Simulation summary

At the r²SCAN level, the (32-51) surface of LiCu6Au12 (space group R-3) shows a surface energy per unit area of 1.00 J m-2.
According to r²SCAN, NaAu2Si (100) (space group Pnma) has a surface energy per unit area of 0.57 J m-2.
At the r²SCAN level, the (100) surface of LaPd5P2 (space group Immm) shows a surface energy per unit area of 1.23 J m-2.
At the r²SCAN level, NbMo2O6 (110) (space group P4_2/mnm) shows a surface energy per unit area of 1.07 J m-2.
At the r²SCAN+rVV10 level, Ag4HgGe2S7 (10-1) (space group Cc) shows a surface energy per unit area of 0.48 J m-2.
At the r²SCAN level, AlB15As8P8 (010) (space group C2) shows a surface energy per unit area of 1.70 J m-2.
According to r²SCAN+rVV10, CuInSnS4 thiospinel (013) (space group Imma) (remark: may be polar) has a surface energy per unit area of 0.69 J m-2.
At the r²SCAN level, the (110) face of lithium dichromate (Li2Cr2O7) (space group C2/c) (spin-restricted) shows a surface energy per unit area of 0.26 J m-2.
At the r²SCAN+rVV10 level, the (023) surface of Hf4SiC2 (space group Cmcm) shows a surface energy per unit area of 2.47 J m-2.
According to r²SCAN, ordered Hf0.5Zr2Ti0.5Si2 (310) (space group P4/m) has a surface energy per unit area of 2.16 J m-2.
At the r²SCAN level, MgP2 (301) (space group Pna2_1) (remark: may be polar) shows a surface energy per unit area of 0.74 J m-2.
According to r²SCAN, Ag2ZnIn2S5 (107) (space group I-42d) (remark: may be polar) has a surface energy per unit area of 0.53 J m-2.
At the r²SCAN level, LiPd6Pt (331) (space group Fm-3m) shows a surface energy per unit area of 1.75 J m-2.
According to r²SCAN, NiRh3 (0001) (space group P6_3/mmc) has a surface energy per unit area of 2.10 J m-2.
According to r²SCAN, LuPt8 (211) (space group I4/mmm) has a surface energy per unit area of 1.88 J m-2.
At the r²SCAN level, Cs10BiAsS8Cl4 (011) (space group Imm2) shows a surface energy per unit area of 0.19 J m-2.